DFT results

Within r2SCAN+U+V, CrF₄Sr (I4/mcm) (element: Cr) is found to have a mean U by linear response in r2SCAN of 5.78 eV and a mean V to the ligands by linear response in r2SCAN of 2.04 eV.